Simulation summary

We ran BEEF-vdW on cubic Rb2NbBr6 (No. 225) and found that its V/N is 36 A^3/atom.